r2SCAN meta-GGA gives Pd2CuAl [I4/mmm] (remark: without LO-TO splitting) a top zone-centre optical mode of 275 cm⁻¹. PET-OMat-S (machine-learned potential) gives CaMg₂Ag₂ [I4/mmm] (+2% biaxial strain in (100), no Poisson relaxation) a minimum optical phonon frequency ω_min at the Γ point (imaginary modes negative) of 71.44 cm⁻¹.